{"compound": "BaNiSn2Ge", "space_group": "I4mm", "system": "on the lattice of SrNiSn2Ge", "method": "HISS", "calculated bandgap [eV]": 0.00}
{"compound": "BiGaO3", "space_group": "Cm, no. 8", "method": "r2SCANh+SOC", "calculated bandgap [eV]": 3.22}
{"compound": "Zn2Si2P3Sb", "space_group": "C2, no. 5", "system": "on the lattice of Cd2Si2P3Sb", "method": "r2SCAN+rVV10", "calculated bandgap [eV]": 1.00}
{"compound": "InPb", "space_group": "P4/mmm, no. 123", "system": "on the lattice of InSn", "experiment": "unstrained InPb (phase not stated): band gap = 0 eV (a metal, no gap)", "method": "WC", "calculated bandgap [eV]": 0.00}
{"compound": "Ti4Ta4SiGe3", "space_group": "Amm2, no. 38", "method": "HSE", "calculated bandgap [eV]": 0.00}
{"compound": "hafnium trisulfide", "space_group": "P21/m, no. 11", "system": "+3% uniaxial strain along [100]", "experiment": "unstrained HfS3 (ZrSe3 type, P21/m): optical gap = 2.8 eV (optical absorption)", "method": "DD-RSH-CAM", "calculated bandgap [eV]": 2.17}
{"compound": "ScIn2AlN4", "space_group": "Cmmm, no. 65", "system": "-3% uniaxial strain along [001]", "method": "HSE", "calculated bandgap [eV]": 2.20}
{"compound": "BeZnSe2", "space_group": "I-42d, no. 122", "system": "on the lattice of BeCdSe2", "method": "HLE17", "calculated bandgap [eV]": 2.69}